Calculated properties

Compound	Symmetry	Case	Method	Remark	Result
AlH3 adsorbed on the Al-terminated θ-CuAl2(001) surface	-	-	detailed balance with unit sticking on r2SCAN+rVV10//rev-vdW-DF2	the same calculation in rev-vdW-DF2 missed its lab check on binding energies	desorption rate constant at 200 °C, log10(k/s⁻¹) -6.0; desorption rate constant at 300 °C, log10(k/s⁻¹) -2.0; desorption rate constant at 400 °C, log10(k/s⁻¹) 0.8
amorphous Al2O3 surface with 7.2 fluorine atoms per square nanometer	-	etch step *AlF + HF(g) → *AlF-F + H (on 1 O) (HF splitting its H-F bond), at a site with one Al that starts bonded to F at 1.78, O at 1.80, O at 1.88, O at 1.88 and O at 1.88 Å, 1.11 nm² cell	HSE06-D3(BJ)//r2SCAN+rVV10	one patch of a glass that a learned potential made; one site of one small amorphous model; the surface is metastable, as it has a lower form	calculated band gap of the thin slab before the reaction step, including surface states 5.53 eV; highest occupied level of the slab relative to the vacuum level before reaction -9.28 eV; slab LUMO energy vs. vacuum before the reaction step -3.74 eV; calculated gap between the highest occupied and lowest unoccupied levels of the thin slab at the TS, including surface states 5.55 eV
the product complex of the gas-phase protolysis Ru(EtCp)(dmpd) + N2H4 → Ru(NH2NH)(dmpd) + EtCpH	-	singlet; EtCpH: 1-ethylcyclopentadiene, dmpd: 2,4-dimethylpentadienyl	ωB97X-D3(BJ)	-	H–C distance (bond formed in the reaction) 1.10 angstrom; hydrogen-carbon bond order from Mayer analysis for the bond that the reaction forms 0.89
gas-phase dissociation MgCp → Mg + Cp	-	-	ωB97M-V//ωB97X-D3(BJ)	not checked against measurements	D_0 1.71 eV
gaseous CHFBr⁻	-	singlet, anion of: bromofluoromethyl radical	ωB97X-D3(BJ)	-	harmonic frequency 1 of 6 (lowest to highest) 203 1/cm; harmonic frequency 2 of 6 (lowest to highest) 420 1/cm; harmonic frequency 3 of 6 (lowest to highest) 886 1/cm; harmonic frequency 4 of 6 (lowest to highest) 1033 1/cm; harmonic frequency 5 of 6 (lowest to highest) 1339 1/cm; harmonic frequency 6 of 6 (lowest to highest) 2874 1/cm
bare Ru(0001)	-	HfCl4 adsorbed on a full inhibitor layer of iodoethane (bound by EtI → C2H4* + I* + ½ H2; 2.5 per nm²), less one molecule per cell,, 1.57 nm² cell	transition-state theory on rev-vdW-DF2//r2SCAN+rVV10	not checked against measurements; with estimated vibrations	Arrhenius Ea for molecular desorption at 250 °C 2.23 eV; 150 °C rate constant for desorption as the intact molecule, as log10(k/s⁻¹) -9.0; 250 °C rate constant for desorption as the intact molecule, as log10(k/s⁻¹) -3.9; 350 °C rate constant for desorption as the intact molecule, as log10(k/s⁻¹) -0.5
3R-MoS2	R3m, No. 160	In substituting for Mo	DD-RSH-CAM	-	dNN(In–S) at q = -3 2.54 angstrom; indium displacement from the lattice site in the -3 charge state 0.03 angstrom
diamond cubic Si	Fd-3m, No. 227	substitutional Zn, in its lowest form at each charge	DD-r2SCAN	-	V_rel (q = -1, EF = VBM) 1.9 Å³; charge-state -1 relaxation volume, Fermi level pinned to the conduction band edge 4.6 Å³; dE_f/dε_∥ ((001) biaxial strain, tension positive, charge state -1, EF = E_VBM) -15 meV/%; rate of change of the formation energy with uniaxial-stress tensile strain along [110], q = -1, Fermi energy at the valence band edge, lowest value over orientations -33 meV/%; maximum strain derivative of the defect formation energy over orientations, uniaxial tension along [110], charge state -1, Fermi level at the VBM 20 meV/%